Simulation summary

Within DFT-r2SCAN, an In atom (bonded to 5 O; 3.78 Å from the defect) at interstitial H (charge -1; as H on metal; nearest metals In at 1.7 Å, Zn at 3.0 Å, Ga at 3.2 Å, Zn at 3.4 Å and Zn at 3.5 Å) in amorphous InGaZnO4 quenched at 270 K/ps (remark: not checked against measurements; a learned potential made the glass; usually not the lowest form at this charge; without the cell's charged background, about 0.2 eV higher per unit of positive charge; with the core hole its sign may differ) is found to have an initial-state In 1s binding-energy shift (relative to its element's mean in the defect-free film) of 0.20 eV and an initial-state In 1s binding-energy shift (relative to the same atom without the defect) of -0.07 eV.